Simulation summary

formula	case	functional	remark	energy of the proposed path's top relative to the gas-phase reactant [eV]
surface reaction Ir(CH₂CHCH₂)(CO)₃_ads → Ir(CH₂CHCH)(CO)₃_ads + H_ads on Ir(211) with 7.7 × 10¹⁴ cm⁻² of preadsorbed NH	1.82 nm² of surface per periodic cell	RPBE//rev-vdW-DF2	the barrier may be far too high, as the path may not begin at the reactant's lowest pose; the barrier may be far too high, as the top wasn't joined to the reactant; no saddle, as the path falls straight to the products; further bonds break past the saddle	1.04
MoBr₄(ads) → MoBr₃(ads) + Br(ads) on Mo(110) at a B precoverage of 23.2 nm⁻²	1.12 nm² of surface per periodic cell	optB88-vdW//rev-vdW-DF2	the same calculation in rev-vdW-DF2 missed its lab check on clean surfaces' barriers; no saddle was found on the path	-1.42
reaction Ru(EtCp)(dmpd)* → Ru(dmpd)* + (EtCp)* on Ru(10-15) precovered with 5.9 CO per nm²	1.69 nm² cell, dmpd: 2,4-dimethylpentadienyl	rev-vdW-DF2	this method missed its lab check on clean surfaces' barriers; any barrier to entering the layer is left out; no saddle was found on the path	-3.62
the reaction HBr* → Br* + H* on Hf/N-terminated HfN(100)	-	rev-vdW-DF2	this method missed its lab check; probably too high; no saddle, as the path falls straight to the products; a reactant or product has no intact minimum	-0.52
SiH₂Cl₂* dissociation into SiHCl₂* and H* on Si-terminated NbSi₂(10-12) with 5.2 preadsorbed I atoms per nm²	1.53 nm² of surface per periodic cell	r²SCAN+rVV10//rev-vdW-DF2	the same calculation in rev-vdW-DF2 missed its lab check on clean surfaces' barriers; the layer rearranges into a higher form than its reference, and a lower one may exist; the barrier may be far too high, as the top wasn't joined to the reactant; any barrier to entering the layer is left out; no saddle, as the path falls straight to the products	-0.11
surface step Al(C₂H₅)₃(ads) → Al(C₂H₅)₂(ads) + C₂H₅(ads) on Al/Ir-terminated IrAl(110) with a preadsorbed CH₂CHCH₂ coverage of 2.9 nm⁻²	1.02 nm² of surface per periodic cell	RPBE//rev-vdW-DF2	the barrier may be too high, as the path starts above the reactants' lowest state; the layer rearranges into a higher form than its reference, and a lower one may exist; no saddle was found on the path	2.47
Rh(acac)(CO)₂(ads) → Rh(CO)₂(ads) + acac(ads) on Rh(211) at a precoverage of 11.2 B nm⁻²	1.78 nm² cell, acac: acetylacetonate	r²SCAN+rVV10//rev-vdW-DF2	the same calculation in rev-vdW-DF2 missed its lab check on clean surfaces' barriers; no saddle, and the path may rise further; the slab's lower magnetic state isn't used	-3.10
the reaction Al(CH3)Cl2* → AlCl2* + CH3* on Co(0001)	-	RPBE//rev-vdW-DF2	the barrier may be far too high, as the path may not begin at the reactant's lowest pose; no saddle, as the path falls straight to the products	-0.16
reaction Si2H6* → 2 SiH3* on Ni/Si-terminated NiSi(111) precovered with 1.9 Me-amd per nm²	1.54 nm² cell, Me-amd: N,N'-dimethylacetamidinate	optB88-vdW//rev-vdW-DF2	the same calculation in rev-vdW-DF2 missed its lab check on clean surfaces' barriers; the search may have missed a lower arrangement of the layer; the barrier may be far too high, as the top wasn't joined to the reactant; getting through the layer probably has a higher barrier; no saddle, as the path falls straight to the products	0.13
the reaction O2* → 2 O* on Al-terminated D023-ZrAl3(110)	-	rev-vdW-DF2	this method missed its lab check; it probably has a faster way to split; no saddle, as the path falls straight to the products; a reactant or product has no intact minimum	-3.30